Computed values

1. CoGaGe (P4/nmm, no. 129), -2.4% (001) biaxial strain: PBEsol+SOC mean density of states in a window of roughly ±0.2 eV centred on E_F 0.467 states/eV per atom, largest atomic spin magnetic moment 0.382 μB, highest atom-resolved orbital moment m_L in absolute value 0.020 μB
2. CoNiCu4Al4 (Cm), at 4.5 GPa: LDA mean density of states in a window of roughly ±0.2 eV centred on E_F 0.516 states/eV per atom
3. Ti6AlSn (Pmm2, no. 25): PBEsol mean density of states in a window of roughly ±0.2 eV centred on E_F 0.958 states/eV per atom
4. Hf2Pt3Mn3 (Pmmm): PBEsol mean density of states in a window of roughly ±0.2 eV centred on E_F 0.679 states/eV per atom, spin polarization near the Fermi level -70.03 %, largest atomic spin magnetic moment 2.993 μB
5. MoPtGa (Cmmm, no. 65), uniaxially strained by +2% along [100], zero transverse strain: PBEsol mean density of states in a window of roughly ±0.2 eV centred on E_F 0.647 states/eV per atom, ΔE vs. the undeformed cell 5.281 meV per atom, uniaxial tensile stress (negative in compression) 5.174 GPa
6. NbSi2O6 (P-31m), +1.5% uniaxial strain along [0001]: SCAN+rVV10 mean density of states in a window of roughly ±0.2 eV centred on E_F 0.646 states/eV per atom, ΔE vs. the undeformed cell 2.084 meV per atom, uniaxial tensile stress (negative in compression) 4.914 GPa
7. WO2 (I41/amd): PBEsol mean density of states in a window of roughly ±0.2 eV centred on E_F 0.282 states/eV per atom
8. Mg2Al (Cmcm, no. 63): OFR2 (remark: doubtful) mean density of states in a window of roughly ±0.2 eV centred on E_F 0.460 states/eV per atom
9. Hf4InC2Sb (P-6m2, no. 187), under 5 GPa pressure: r²SCAN (remark: doubtful: the average over energy may be far from the value at the Fermi level itself, and can even change the other way) mean density of states in a window of roughly ±0.2 eV centred on E_F 0.315 states/eV per atom
10. CdZnSSe (P2/m, no. 10): SOGGA11 mean density of states in a window of roughly ±0.2 eV centred on E_F 0.197 states/eV per atom
11. Mg3CuZn2CdSi2 (Amm2, no. 38): PBEsol mean density of states in a window of roughly ±0.2 eV centred on E_F 0.317 states/eV per atom
12. Ge9Sn (I-4), -1.6% biaxial strain in the (001) plane: PBEsol mean density of states in a window of roughly ±0.2 eV centred on E_F 0.015 states/eV per atom, ΔE vs. the undeformed cell 4.685 meV per atom, mean in-plane stress σ_∥ (positive = tensile) -1.962 GPa